## Br<sub>3</sub>Cl (P-1)
rev-vdW-DF2 results
volume: 32.4 Å³ per atom